At the r²SCANh level, In2Si2O7 (P21/c) shows a formation energy of -2.53 eV per atom.

At the DFT (r2SCAN) level, TiMo2Au (P42/mmc) shows a calculated bandgap of 0.00 eV.

At the DFT (r2SCAN) level, BiAlO3 (Pmc21) shows a bulk elastic modulus of 86 GPa.

At the r²SCAN+U level, TiFe₁₅CdGe₇O₃₂ (Cm, No. 8) shows a formation energy of -1.76 eV per atom.

At the DFT (PBEsol) level, palmierite-type Nb₂Ba₃O₈ shows a rigidity modulus of 25 GPa and a Young's modulus E of 68 GPa.

According to DFT (r2SCAN), Zr2Ti2C3 (C2/m) has a formation energy of -0.93 eV per atom.

According to DFT (r2SCAN), the (112) facet of Nb-W-Os compound Nb₅WOs₂ (P4̄m2, No. 115) has an E_surf of 3.11 J m-2.

According to r²SCAN+rVV10, the La-Pt-Ga compound LaPtGa (Pnma, No. 62) has a formation energy of -1.11 eV per atom.

According to DFT (r2SCAN), a neutral O vacancy defect (Vac_{O}) in Ag₁₅Cd₄O₂₀ (silver cadmium oxide) (R3c, No. 161) has a total magnetic moment difference (cell with one vacancy minus perfect cell) of 0.00 μB.

At the DFT (r2SCAN) level, BaThS2 (R-3m) shows a rigidity modulus of 38 GPa and a Young's modulus E of 98 GPa.

At the DD-RSH-CAM with spin-orbit coupling level, LiBiSe2 (R-3m) shows a calculated bandgap of 0.88 eV.

According to DFT (r2SCAN), Ge₆Si₃P₄S₁₂ (P4̄3m, No. 215) has a cell volume per atom of 50.4 Å^3/atom.

According to hybrid DFT (HSE06), alpha-GeS has a calculated bandgap of 1.66 eV. In experiments on it, the band gap is 1.7 eV (orthorhombic distorted rocksalt).

At the hybrid DFT (HSE06) level, TaReO₆ (tantalum rhenium oxide) (Cmme, No. 67) shows a calculated smallest valence-to-conduction band separation at the same k-point of 2.96 eV.

At the DFT (r2SCAN) level, the (001) facet of Ta-Zn compound Ta₄Zn (P2₁/m, No. 11) shows a r2SCAN E_ads(H₂O, molecular) of -0.39 eV.

At the r²SCAN+U level, NiInAlBr₆ (nickel indium aluminum bromide) (P1̄, No. 2) (remark: the magnetic order is undecided) shows a net magnetic moment μ of 0.22 μB/atom.